{"compound": "AlAs", "space_group": "F-43m", "system": "intrinsic stacking fault (ISF) on (111), ε_∥ = −2% (biaxial, in-plane, tension positive)", "method": "LDA on r2SCAN geometries", "remark": "not checked against measurements", "planar fault energy [mJ/m²]": 9.6}
{"compound": "bixbyite In₂O₃", "system": "N-for-O substitution complexed with the H interstitial, charge +1, spin 1/2, about C1 symmetry, nucleus: In with 5 O at 2.14 to 2.32 Å and 1 N at 2.15 Å, 2.15 Å from the atom with the most spin", "method": "DD-PBE0 on HSE06 geometries", "remark": "this charge is never the stable one", "Voronoi atomic spin population ρ [electrons]": -0.005}
{"compound": "ZrO₂ (tetragonal, P42/nmc) with [Y] = 6.25% of cation sites, compensating [V_O] = 1.56% of O sites and the dopants filling consecutive cation planes normal to the FE-phase b axis one by one", "system": "supercell of Zr₃₀Y₂O₆₃, σ_ij = 0 for all components", "method": "r²SCAN", "remark": "the same calculation in r2SCAN+rVV10 missed its lab check", "orientationally averaged static dielectric constant, clamped cell": 48.3, "smallest principal component of the clamped static dielectric tensor": 20.5, "median principal value of the static relative permittivity tensor, constant strain": 61.7, "ε_max^S (static, largest principal value)": 62.7}
{"compound": "GaP", "space_group": "F-43m", "system": "intrinsic stacking fault on (111), under 2% compressive biaxial strain in the plane, repeated every 44 Å", "method": "HSE06 on r2SCAN geometries", "remark": "not checked against measurements", "calculated band gap of the perfect crystal [eV]": 2.064}
{"compound": "the first intermediate in the aqueous cleavage of the Si-H bond of SiF3-H by water", "system": "3 further explicit waters, in pure water, associative path; at this point: adduct", "method": "B3LYP-D4/C-PCM", "length of the Si–H bond to the leaving group [angstrom]": 1.472, "new Si–O bond length [angstrom]": 1.727, "angle subtended at the central atom by the added group and the leaving group [deg]": 124}
{"compound": "amorphous 1:1:2 indium-gallium-zinc oxide", "system": "Zn atom (bonded to 4 O; 3.80 Å from the defect) at an O vacancy (charge 0; the missing O was bonded to 1 In and 3 Zn; nearest metals In at 1.6 Å, Zn at 1.8 Å, Zn at 2.3 Å, Zn at 2.4 Å and Ga at 3.6 Å)", "method": "HSE06 on r2SCAN geometries", "remark": "such values missed their lab check; a learned potential made the glass", "⁶⁷Zn C_Q [MHz]": 27.4}
{"compound": "oxygen vacancy (V_O) close to the interface between amorphous HfO₂ and amorphous InGa₃Zn₂O₈", "system": "2.6 Å into the amorphous InGa3Zn2O8 from interface 2, total charge +1, reaction: H in the O vacancy → the vacancy + H on a nearby anion", "method": "HISS", "remark": "one path at one site in one model; the products have a lower arrangement; not checked against measurements", "reverse barrier [eV]": 0.46, "energy of reaction (final minus initial state) [eV]": 1.24}
{"compound": "amorphous In-Ga-Zn oxide (In:Ga:Zn = 1:3:2)", "system": "O atom (neighbours Ga at 1.86 Å (which has 3 O), Zn at 2.00 Å (4 O), Zn at 2.10 Å (5 O), In at 2.19 Å (5 O); 2.54 Å from the defect) at an O vacancy (charge +1; the missing O was bonded to 2 Ga and 1 Zn; nearest metals Ga at 1.8 Å, Ga at 1.8 Å, Zn at 2.1 Å, Ga at 2.9 Å and Zn at 3.5 Å)", "method": "r²SCAN", "remark": "a learned potential made the glass; this form is never the stable one in HSE06", "s-projected atomic spin population (PAW sphere) [electrons]": 0.004, "p component of the local spin magnetization in the PAW sphere [electrons]": 0.073}
{"compound": "gaseous RuBr2(CO)4", "system": "name: dibromotetracarbonylruthenium", "method": "ωB97X-D3(BJ)", "r(Ru-Br) (center to ligand) [angstrom]": 2.516, "shortest center-to-ligand Ru-C distance [angstrom]": 1.919, "maximum Ru–C distance (central atom to ligand) [angstrom]": 1.976, "θ(Br–Ru–Br) [deg]": 92, "smallest ∠(Br–Ru–C) [deg]": 85, "max. bond angle Br-Ru-C [deg]": 178}
{"compound": "otherwise H-terminated Si(110)", "system": "reaction SiH2Br2(g) → SiH2Br* + Br* (dissociative adsorption) at two bonded surface atoms (bare Si and bare Si), cell area 1.25 nm²", "method": "transition-state theory on r2SCAN+rVV10", "remark": "this method missed its lab check on barriers", "log10 reaction rate (s⁻¹ per free site, from the gas, 1 Torr, 400 °C)": 3.6, "log10 reaction rate (s⁻¹ per free site, from the gas, 1 Torr, 600 °C)": 3.0, "log10 reaction rate (s⁻¹ per free site, from the gas, 1 Torr, 800 °C)": 2.6, "log10 reaction rate (s⁻¹ per free site, from the gas, 1 Torr, 1000 °C)": 2.4}
{"compound": "gas-phase reaction YCp2(NMe2) → YCp2 + NMe2", "method": "a collision-limit estimate on PBE0-D3(BJ)", "remark": "not checked against measurements", "upper-limit estimate of log10(k_∞ / s⁻¹) at T = 200 °C": -16.9, "upper-limit estimate of log10(k_∞ / s⁻¹) at T = 300 °C": -10.4, "upper-limit estimate of log10(k_∞ / s⁻¹) at T = 400 °C": -5.9}
{"compound": "amorphous InGaZnO₄ with a low mass density of 5.24 g cm⁻³", "system": "O atom (neighbours Ga at 1.82 Å (which has 3 O), Zn at 1.86 Å (3 O), In at 2.24 Å (5 O); 2.65 Å from the defect) at an O vacancy holding one H (charge +1; as H on metal; the missing O was bonded to 2 Ga and 2 Zn; nearest metals Ga at 1.8 Å, Ga at 1.9 Å, Zn at 2.6 Å, Zn at 3.3 Å and Zn at 3.6 Å)", "method": "HSE06 on r2SCAN geometries", "remark": "such values missed their lab check; a learned potential made the glass", "C_Q (e²qQ/h) of ¹⁷O [MHz]": 5.87, "EFG asymmetry parameter η": 0.67}